Computed values

aqueous-phase Ge–O bond breaking by the HF2⁻ anion in germanium silicate modeled by the GeF3-OSi(OH)3 cluster, 3 additional explicit water molecules, 1 M etchant, associative mechanism | PBE0-D3(BJ)/SMD//B3LYP-D4 (remark: this method missed its lab check; the change with temperature is unreliable) | log10 of the per-bond transition state theory rate in s⁻¹ at 80 °C in 1 M etchant: 8.0
the aqueous oxidation of the Si-Sb bond of Si(OH)3-SbH2 (a cluster model of antimony-doped silicon) by peracetic acid, 3 further explicit waters, etchant at 1 mol/L, one-step oxidation | r²SCAN-D4/SMD//B3LYP-D4 (remark: this method missed its lab check; the change with temperature is unreliable) | log10 of the per-bond transition state theory rate in s⁻¹ at 80 °C in 1 M etchant: 3.0